Computed values

| Formula | Space group | Theory | Result |
|---|---|---|---|
| monoclinic Li₃Pu₂ScTe₆ | C2/m | r2SCAN+rVV10 | average Bader charge of Li 0.90 e; average Bader charge of Sc 1.71 e; average Bader charge of Pu 1.59 e; average Bader charge of Te -1.27 e |
| cubic Al₃Fe₂Si | Fd3̄m | r²SCAN | average Bader charge of Fe -2.22 e; average Bader charge of Al 1.71 e; average Bader charge of Si -0.70 e |
| PaP2O6F2 | P-3m1 | r2SCAN+rVV10 | average Bader charge of Pa 2.90 e; average Bader charge of P 3.92 e; average Bader charge of O -1.51 e; average Bader charge of F -0.84 e |
| Bi3SiO7 | P63 | r²SCAN | average Bader charge of Bi 2.05 e; average Bader charge of Si 3.29 e; average Bader charge of O -1.35 e |
| monoclinic AcRbS₃Sn | P2₁/m | r2SCAN+rVV10 | average Bader charge of Rb 0.83 e; average Bader charge of Ac 2.05 e; average Bader charge of Sn 0.87 e; average Bader charge of S -1.25 e |
| monoclinic AuCaGaMg | C2/m | r²SCAN | average Bader charge of Ca 1.37 e; average Bader charge of Mg 1.08 e; average Bader charge of Au -2.18 e; average Bader charge of Ga -0.27 e |
| tetragonal K₂PaS₆U | P4/mmm | r2SCAN+rVV10 | average Bader charge of K 0.87 e; average Bader charge of Pa 2.34 e; average Bader charge of U 2.18 e; average Bader charge of S -1.04 e |
| Co7Pt6 | R-3m | r²SCAN | average Bader charge of Co 0.38 e; average Bader charge of Pt -0.44 e |
| Fr2EuBr4 | I4/mmm | r2SCAN+rVV10 | average Bader charge of Fr 0.87 e; average Bader charge of Eu 1.51 e; average Bader charge of Br -0.81 e |
| La2Pt3Zn6 | P-62m | r²SCAN | average Bader charge of La 1.65 e; average Bader charge of Pt -1.38 e; average Bader charge of Zn 0.14 e |
| orthorhombic Ru₄TaZr₃ | Pmmm | r²SCAN | average Bader charge of Zr 1.55 e; average Bader charge of Ta 1.14 e; average Bader charge of Ru -1.45 e |
| Zr6SnBi | Amm2 | r²SCAN | average Bader charge of Zr 0.52 e; average Bader charge of Sn -1.61 e; average Bader charge of Bi -1.50 e |
| monoclinic Cu₃O₁₆P₄Sr₃ | P2₁/c | r2SCAN+U | average Bader charge of Sr 1.70 e; average Bader charge of Cu 1.30 e; average Bader charge of P 3.87 e; average Bader charge of O -1.53 e |
| tetragonal CuSnV₂ | P4/mmm | r²SCAN | average Bader charge of V 0.64 e; average Bader charge of Cu -0.69 e; average Bader charge of Sn -0.59 e |
| monoclinic bismuth tetratitanate | C2/m | r²SCAN | average Bader charge of Bi 1.98 e; average Bader charge of Ti 2.35 e; average Bader charge of O -1.22 e |
| monoclinic Br₆I₃Na₂ | C2/c | r2SCAN+rVV10 | average Bader charge of Na 0.87 e; average Bader charge of I 0.34 e; average Bader charge of Br -0.46 e |
| orthorhombic FHNaO₄PSn | Pnma | r2SCAN+rVV10 | average Bader charge of Na 0.90 e; average Bader charge of Sn 1.50 e; average Bader charge of H 0.66 e; average Bader charge of P 3.87 e; average Bader charge of O -1.53 e; average Bader charge of F -0.81 e |
| orthorhombic Ru₅Ta₆Ti | Cmmm | r²SCAN | average Bader charge of Ti 0.84 e; average Bader charge of Ta 0.93 e; average Bader charge of Ru -1.28 e |
| Ba8InGe2 | C2/m | r²SCAN | average Bader charge of Ba 0.85 e; average Bader charge of In -2.37 e; average Bader charge of Ge -2.22 e |
| monoclinic BeFO₄PRa | Cc | r²SCAN | average Bader charge of Ra 1.76 e; average Bader charge of Be 1.77 e; average Bader charge of P 3.88 e; average Bader charge of O -1.63 e; average Bader charge of F -0.90 e |
| tetragonal Al₂Pt₇Sn | I4/mmm | r²SCAN | average Bader charge of Pt -0.82 e; average Bader charge of Al 2.26 e; average Bader charge of Sn 1.23 e |
| Ti3NbIn2 | P4/mmm | r²SCAN | average Bader charge of Ti 0.87 e; average Bader charge of Nb -0.71 e; average Bader charge of In -0.95 e |
| trigonal Ba₃MgO₉Pu₂ | P3̄m1 | r2SCAN+U | average Bader charge of Ba 1.59 e; average Bader charge of Mg 1.76 e; average Bader charge of Pu 2.54 e; average Bader charge of O -1.29 e |
| cubic AgCo₄Nb | F4̄3m | r²SCAN | average Bader charge of Nb 1.20 e; average Bader charge of Co -0.22 e; average Bader charge of Ag -0.34 e |
| Li2Tm3Ge3 | Cmcm | r²SCAN | average Bader charge of Li 0.83 e; average Bader charge of Tm 1.41 e; average Bader charge of Ge -1.96 e |
| trigonal AcGe₂LiPd₂ | P3̄m1 | r²SCAN | average Bader charge of Li 0.86 e; average Bader charge of Ac 1.69 e; average Bader charge of Pd -0.82 e; average Bader charge of Ge -0.45 e |
| rhombohedral K₃La₃S₈Zr | R3̄m | r2SCAN+rVV10 | average Bader charge of K 0.82 e; average Bader charge of La 1.92 e; average Bader charge of Zr 2.23 e; average Bader charge of S -1.31 e |
| Cs4AsBr | C2/c | r2SCAN+rVV10 | average Bader charge of Cs 0.67 e; average Bader charge of As -1.85 e; average Bader charge of Br -0.84 e |
| monoclinic K₂ScSe₄U | P2/m | r2SCAN+rVV10 | average Bader charge of K 0.79 e; average Bader charge of Sc 1.81 e; average Bader charge of U 1.84 e; average Bader charge of Se -1.31 e |
| monoclinic CaO₉Sr₃Ta₂ | P2₁/c | r²SCAN | average Bader charge of Sr 1.63 e; average Bader charge of Ca 1.57 e; average Bader charge of Ta 2.97 e; average Bader charge of O -1.38 e |
| tetragonal Mg₂RhZn₆ | P4₂/mnm | r²SCAN | average Bader charge of Mg 1.59 e; average Bader charge of Rh -1.27 e; average Bader charge of Zn -0.32 e |
| rhombohedral HfInS₂ | R3̄m | r²SCAN | average Bader charge of In 0.30 e; average Bader charge of Hf 2.12 e; average Bader charge of S -1.21 e |